Calculated properties

Q: What does PBEsol ΔSCF on r2SCAN geometries give for the complex formed by substitutional tellurium and substitutional indium in diamond cubic silicon (space group Fd-3m, No. 227) (charge +1, atom: Te with 3 Si at 2.59 Å and 1 In at 2.85 Å, part of the defect) (remark: such values missed their lab check, which had only other elements; one k-point can split like atoms by about 0.3 eV)?
A: The Te 3d binding energy minus that of tellurium substituting for silicon in charge state +2 is -0.62 eV.

Q: What does ωB97M-V with measured sublimation enthalpies give for the reaction MoCl5(g) + 5/4 N2H4(g) → Mo(s) + 5/4 N2(g) + 5 HCl(g) (remark: this method missed its lab check)?
A: The ΔH_rxn(298 K) is -2.07 eV.

Q: What does r2SCAN+rVV10 give for the reaction NH2(g) + H* → NH3(g) (abstraction by a radical) at a surface Si atom on 4H-SiC(0001):H surface (in-plane supercell area of 0.98 nm²) (remark: this method missed its lab check on barriers)?
A: The forward barrier from the adsorbed state is 0.02 eV, the ΔETS (vs. separated reactants) is -0.11 eV, the E(TS) − E(adsorbed products) is 0.91 eV and the overall barrier for reaction and desorption, taken as the largest uphill energy difference from any earlier to any later state is 0.13 eV.

Q: What does PBEsol on HSE06 geometries give for the complex formed by fluorine substituting for oxygen and carbon substituting for silicon in quartz (silicon dioxide) (space group P3_221, No. 154) (charge 0, spin 1/2, about C1 symmetry, nucleus: O with 1 C at 1.37 Å and 1 Si at 1.64 Å, 1.37 Å from the atom with the most spin)?
A: The a_iso(¹⁷O) is -6.49 MHz, the ¹⁷O dipolar hyperfine coupling T (A∥ = a_iso + 2T) is -16.9 MHz, the ¹⁷O quadrupolar coupling constant CQ is -8.79 MHz and the Voronoi atomic spin population ρ is 0.096 electrons.

Q: What does r²SCAN give for Ag on Hf's site in monoclinic HfO2 (space group P21/c) (net spin 1 μB at charge -2 and 0 μB at charge -3) (remark: the host also self-traps holes; such energies were too low in their lab check)?
A: The vertical emission energy for recombination of a valence band hole with the defect in charge state -3 is 1.41 eV and the Franck-Condon photoionization energy for hole release from charge -2 is 3.49 eV.

Q: What does LAK on r2SCAN geometries give for an O atom (bonded to 2 In and 2 Zn; to 1 In and 2 Zn without the defect; 3.43 Å from the defect) at interstitial H (charge -1; as a hydroxyl; nearest metals Zn at 2.4 Å, Zn at 2.5 Å, Zn at 2.6 Å, In at 3.1 Å and Ga at 3.3 Å) in low-density a-InGaZnO4 model with ρ = 5.24 g·cm⁻³ (remark: such values missed their lab check; a learned potential made the glass; metals trap two of the electrons, and in HSE06 such forms are almost never as stable as charge +1; includes a lasting rearrangement of the glass; the sign means little, as η is near 1)?
A: The C_Q(¹⁷O) is -3.36 MHz.

Task: estimate the HSE result for the complex formed by an oxygen vacancy and carbon substituting for oxygen in baddeleyite (zirconium dioxide) (most stable configuration of each charge state) (remark: the supercell may bias an open shell's anisotropy; not checked against measurements).
Answer: biaxial strain coefficient of the formation energy ((001) plane, tensile strain positive) in charge state -1, Fermi energy at the valence-band maximum -97 meV/% and formation energy strain slope, uniaxial tension ∥ [100], q = -1, EF − E_VBM = 0 -66 meV/%

Task: estimate the rev-vdW-DF2 result for Ru(PhEt)(chd) adsorbed on Ru(0001) precovered with 5.0 O per nm² (1.59 nm² cell, PhEt: ethylbenzene, chd: 1,3-cyclohexadiene).
Answer: minimum bond length from adsorbed-species carbon to surface ruthenium 2.23 Å, largest C-C bond length inside the adsorbate 1.54 Å and longest Ru-C bond length in the adsorbate 2.33 Å

Q: What does ωB97M-V//ωB97X-D3(BJ) give for BCl2(O2CH)⁺ → Cl⁺ + BCl(O2CH) in the gas phase (remark: not checked against measurements)?
A: The fragmentation energy at 0 K is 6.84 eV.

Q: What does ωB97M-V//ωB97X-D3(BJ) give for gaseous Co(C2Me2)(NO) (name: (2-butyne)(nitrosyl)cobalt) (remark: not checked against measurements; spin-contaminated)?
A: The electron affinity (adiabatic) is 0.95 eV.

Task: estimate the RPBE//rev-vdW-DF2 result for SiH2SiH2* dissociation to 2 SiH2* on the Si termination of CoSi2(111) (remark: a bond is so stretched that an adsorbate may be little more than its pieces; no saddle was found on the path).
Answer: activation energy along the proposed path, from the adsorbed reactant 0.03 eV

Q: What does ωB97M-V//PBE0-D3(BJ) give for the gas-phase reaction Te(NMe2)2 + H2O → Te(NMe2)(OH) + HNMe2 (remark: not checked against measurements; the barrier from the reactants' complex may be much higher)?
A: The ΔH^‡ at 298 K for one step, referenced to isolated reactants is 37.1 kJ/mol, the apparent Gibbs free energy barrier of the single step at 298 K and 1 bar, relative to infinitely separated reactants is 81 kJ/mol, the apparent Gibbs free energy barrier of the single step at 500 K and 1 bar, relative to infinitely separated reactants is 112 kJ/mol and the apparent Gibbs free energy barrier of the single step at 700 K and 1 bar, relative to infinitely separated reactants is 141 kJ/mol.

Q: What does B3LYP-D4/C-PCM give for the first TS in the Si-O bond-breaking reaction of OH⁻(aq) with the SiO2 model cluster Si(OH)2F-OSiH3 (no further explicit waters, etchant at 1 mol/L, associative path; at this point: Si-O forms and H transfer)?
A: The r(Si–O_leaving) is 1.630 Å, the absolute value of the imaginary frequency is 165 1/cm, the forming Si–O bond distance is 2.482 Å and the angle between the forming bond and the leaving-group bond is 90 degrees.

Q: What does r2SCAN+rVV10 give for an isolated slab with 6 metal-atom layers built from bulk P21/c Hf0.5Zr0.5O2 in the (010) orientation (alternating Hf and Zr planes, 2 HF adsorbed per 27 Å² cell on each surface) (remark: not checked against measurements; sensitive to the arrangement of H)?
A: The absolute value of the vacuum-level discontinuity across the film is 0.01 eV and the ionization energy shift with respect to the bare film (referenced to the bulk band edge, average of both faces) is -0.58 eV.

Q: What does r²SCAN give for a Ga atom (neighbours O at 1.81, 1.83 and 1.83 Å; nearest metal Ga at 2.73 Å; 1.77 Å from the defect) at an O vacancy (charge +1; the missing O was bonded to 1 In and 2 Ga; nearest metals Ga at 1.7 Å, Ga at 1.8 Å, In at 2.5 Å, In at 3.5 Å and In at 3.8 Å) in amorphous oxide of In and Ga in the atomic ratio 1:1 (remark: not checked against measurements; a learned potential made the glass; this method's Ga and In couplings were 30 to 70% too small in two measured radicals; the isotropic part lacks core polarization; this form is never the stable one in HSE06)?
A: The ⁶⁹Ga isotropic HFC constant is 516 MHz, the ⁶⁹Ga hyperfine tensor principal component with the smallest absolute value is 464 MHz, the ⁶⁹Ga HFC tensor principal value of intermediate magnitude is 470 MHz and the ⁶⁹Ga hyperfine coupling Azz (largest-magnitude principal value) is 615 MHz.

Task: estimate the r2SCAN-D4//ωB97X-D3(BJ) result for the gas-phase dissociative electron attachment e⁻ + thd → (CH3)3CCCHC(O)C(CH3)3⁻ + O (parent molecule: the neutral radical of the 2,2,6,6-tetramethyl-3,5-heptanedionato ligand) (remark: not checked against measurements).
Answer: thermochemical onset at 0 K 4.07 eV